At the LDA level, ZrO2 in the polar orthorhombic phase (space group Pca2_1, No. 29) with uncompensated V_O on 1.56% of O sites (zero stress, Zr32O63 supercell, single domain, axis 1 ∥ long axis, axis 3 ∥ P (fluorite reference)) (remark: not checked against measurements) shows an e33 of -1.99 C/m², an e31 of -1.14 C/m², an e32 of -1.70 C/m², an e15 of -0.17 C/m² and an e24 of 0.76 C/m².
At the transition-state theory on r²SCAN+rVV10 level, one Ne atom in non-crystalline ZrO2 (at the migration bottleneck of one glass model, inside a ring with 5 Zr and 5 O members, centred 1.61 Å from the nearest atom before gas insertion, tightest contact 2.12 Å from guest Ne to host O) (remark: not checked against measurements; a learned potential made the glass; bonds of the glass change; uncertain by an order of magnitude or more; a real film may be far more permeable) shows a log10(P in mol/m/s/Pa) for the given cell, dilute-gas regime, 25 °C of -67.1, a log10(P in mol/m/s/Pa) for the given cell, dilute-gas regime, 200 °C of -47.4 and a log10(P in mol/m/s/Pa) for the given cell, dilute-gas regime, 400 °C of -37.4.
According to GGA-PBEsol, rhombohedral SnPbO3 [R3c, No. 161] (remark: not checked against measurements; the cell is polar, so this may be a frozen ferroelectric's response) has a static relative permittivity (at 0 K) of 50.7.
According to PBE0-D3(BJ)//ωB97X-D3(BJ), the gas-phase ion-pair formation e⁻ + SiF3(Me-amd) → SiF3⁻ + Me-amd⁺ (rearranged) + e⁻ (Me-amd: N,N'-dimethylacetamidinato) (remark: not checked against measurements) has a thermodynamic threshold energy at 0 K of 10.48 eV.